Simulation summary

Calculations on Na2MgSnTe4 in I-42m with an independent-particle absorption spectrum (r²SCAN+rVV10, shifted to G0W0's gap) yield a calculated absorption onset relative to the band gap of 0.84 eV, a birefringence at a wavelength of 589 nm of 0.317 and a refractive index n (λ = 589 nm) of 2.99.

Calculations on orthorhombic P2O5 (phosphorus(V) oxide) in No. 43 with an independent-particle absorption spectrum (r²SCAN, shifted to HSE06's gap) yield a calculated absorption onset relative to the band gap of 0.38 eV, a birefringence at a wavelength of 589 nm of 0.048 and a refractive index n (λ = 589 nm) of 1.58. In experiments on it, the size of the birefringence is 0.044 (orthorhombic (metastable)) and the refractive index is 1.578 (O-form, orthorhombic, at 589 nm, middle principal value).

Calculations on Ba2SeO5 in I4mm with an independent-particle absorption spectrum (r²SCAN, shifted to HSE06's gap) yield a calculated absorption onset relative to the band gap of 0.79 eV, a birefringence at a wavelength of 589 nm of 0.062 and a refractive index n (λ = 589 nm) of 1.82.

Calculations on monoclinic Ca2Sn3O8 in No. 12 with an independent-particle absorption spectrum (r²SCAN, shifted to HSE06's gap) yield a calculated absorption onset relative to the band gap of 0.39 eV, a birefringence at a wavelength of 589 nm of 0.045 and a refractive index n (λ = 589 nm) of 1.84.

Calculations on MgZn2S3 in Cmc21 (gap: G0W0, wavelength: 589, thickness: 500) with an independent-particle absorption spectrum (r²SCAN+rVV10, shifted to G0W0's gap) yield a calculated absorption onset relative to the band gap of 0.03 eV, a refractive index n (λ = 589 nm) of 2.18 and a birefringence at a wavelength of 589 nm of 0.017.

Calculations on monoclinic K2Sb4O11 in No. 12 (gap: own, wavelength: 589, thickness: 500) with r²SCAN yield a calculated absorption onset relative to the band gap of 0.52 eV, a calculated EP at the smallest direct gap of 0.00 eV, a refractive index n (λ = 589 nm) of 1.77 and a birefringence at a wavelength of 589 nm of 0.036.

With an independent-particle absorption spectrum (r²SCAN, shifted to HSE06's gap), we obtain for tetragonal RbInTe2 in No. 140 a calculated absorption onset relative to the band gap of 0.84 eV, a birefringence at a wavelength of 589 nm of 0.358 and a refractive index n (λ = 589 nm) of 2.89.

With r²SCAN, we obtain for tetragonal TiGe2O6 in No. 136 (gap: own, wavelength: 589, thickness: 500) a calculated absorption onset relative to the band gap of 1.28 eV, a calculated EP at the smallest direct gap of 0.00 eV, a refractive index n (λ = 589 nm) of 2.19 and a birefringence at a wavelength of 589 nm of 0.153.